DFT results

r2SCAN gives the Sr-Ni-Pd-Ga compound SrNiPdGa2 (I-4m2, tetragonal) an elastic constant C11 of 97.5 GPa, an elastic constant C12 of 38.5 GPa, an elastic constant C13 of 65.2 GPa, an elastic constant C33 of 78.2 GPa, an elastic constant C44 of 30.2 GPa and an elastic constant C66 of 11.7 GPa.